DFT results

[r²SCAN+D3(BJ)] Rb₃TaS₂Se₂ (Fmm2, No. 42): mean clamped-ion dielectric constant = 3.517, long-wavelength refractive index n∞ averaged over polarisation directions = 1.875
[HSE] Si₅CGe₄ (R3m, No. 160), -3% [0001] uniaxial strain: computed band-gap energy = 0.00 eV
[mBEEF] Ca2Cu2PAs (P-6m2) (remark: doubtful: the gap is so narrow that the bands may be crossed or inverted): computed lowest direct band-gap energy E_dir = 1.026 eV
[revTPSS] Hf₃Pb (Pm-3m, No. 221): mean density of states in a window of roughly ±0.2 eV centred on EF = 1.005 states/eV per atom, average vF = 3.244 10⁵ m/s
[HSE06+D3] InGa₃Te₃S (P3m1, No. 156), under 0.5 GPa: computed lowest direct band-gap energy E_dir = 1.256 eV
[r²SCAN] La2NiAs2 (I4/mmm): lowest zone-center optical phonon frequency (negative if imaginary) = 48.71 cm⁻¹
[SevenNet-l3i5 (machine-learned potential)] LaHg₃Al (I4mm, No. 107), +1% biaxial strain in (001), no Poisson relaxation: strain energy = 1.893 meV atom⁻¹, direction-averaged in-plane stress σip (positive for tension) = 1.177 GPa
[HISS] PbSi₂CGe₂ (P3m1, No. 156), +2% (11-20) biaxial strain: strain energy = 10.71 meV atom⁻¹, direction-averaged in-plane stress σip (positive for tension) = 4.193 GPa